First-principles data

## reaction Co(acac)2* → Co(acac)* + acac* on Co/Si-terminated CoSi2(110), acac: acetylacetonate
RPBE//rev-vdW-DF2 results
remark: this method puts whole depositions too far uphill
reaction energy with each species adsorbed separately: -1.59 eV

## NiCl2(ad) → NiCl(ad) + Cl(ad) on Al/Ni-terminated NiAl(110) precovered with 12.8 × 10¹⁴ Al atoms/cm², in-plane cell area 0.94 nm²
rev-vdW-DF2 results
remark: this method puts whole depositions too far uphill; it may split as it lands; the surface itself rearranges
reaction energy with each species adsorbed separately: 0.10 eV

## fluorinated alpha-Al2O3(0001), 15.3 F/nm², ligand transfer F* + SnCl4 → Cl* + SnFCl3, which hands Cl to a top Al atom (originally bonded to 3 O and 3 F), surface area of 1.37 nm² per cell
ωB97M-V//r2SCAN+rVV10 results
remark: not checked against measurements; a surface atom is also pulled from its site
reaction energy with products still adsorbed, relative to the separated reactants: 2.09 eV

## the reaction SiH2I2* → SiH2I* + I* on Si-terminated C54-TiSi2(111) precovered with 8.8 Si per nm², 1.36 nm² cell
rev-vdW-DF2 results
remark: not checked against measurements
reaction energy with each species adsorbed separately: -0.65 eV

## regular-density glassy SiO2 (structure created by bond switching), reaction Si-O + HBr → Si-Br + H-O of one molecule with one Si-O bond, average of 3 typical bonds
r2SCAN+rVV10 results
remark: this method missed its lab check on reaction energies; the glass is a bond-switching model; at some sites the attacked bond doesn't fully break
E(product) − E(empty glass) − E(free molecule): 1.45 eV

## reaction Al(MeCp)I* → AlI* + (MeCp)* on Al-terminated D023-ZrAl3(110)
RPBE//rev-vdW-DF2 results
remark: this method puts whole depositions too far uphill
reaction energy with each species adsorbed separately: 0.04 eV

## reaction Si3H8* → SiH3SiH2* + SiH3* on Ni-terminated δ-Ni2Si(100) (axes b < a < c) precovered with 2.9 PF3 per nm², in-plane cell area 1.05 nm²
rev-vdW-DF2 results
remark: not checked against measurements; the layer rearranges into a higher form than its reference, and a lower one may exist; an adsorbate has partly split; it may split as it lands
reaction energy with each species adsorbed separately: -1.17 eV

## dissociation of adsorbed Si2H6 into 2 SiH3* on Co/Si-terminated CoSi(100) precovered with 3.4 CO nm⁻², in-plane cell area 1.17 nm²
RPBE//rev-vdW-DF2 results
remark: not checked against measurements; it may split as it lands
reaction energy with each species adsorbed separately: -0.26 eV

## the reaction CH2C(O)CCHC* → CHC(O)CCHC* + H* on Ir(100)
RPBE//rev-vdW-DF2 results
remark: not checked against measurements
reaction energy with each species adsorbed separately: -0.49 eV

## the reaction SiHI3* → SiI3* + H* on Si-terminated HfSi(210) (axes b < c < a)
rev-vdW-DF2 results
remark: not checked against measurements; an adsorbate has partly split
reaction energy with each species adsorbed separately: -0.40 eV

## bare β-Si3N4(0001), reaction SiCl3* → SiCl2* + Cl* (further dissociation; following Si2Cl6 → SiCl3* + SiCl3*; the grafted Si is bonded to one N of the surface; SiCl3 = trichlorosilyl), 1.50 nm² cell
ωB97M-V//r2SCAN+rVV10 results
remark: not checked against measurements; other bonds change too; the starting surface has a lower form
net energy change on reaction, ΔE: -2.86 eV

## the reaction CH3CCHC(CH3)O* → CH3CCHCCH3* + O* on Al/Cu-terminated θ-CuAl2(101)
rev-vdW-DF2 results
remark: not checked against measurements; the surface itself rearranges
reaction energy with each species adsorbed separately: -0.97 eV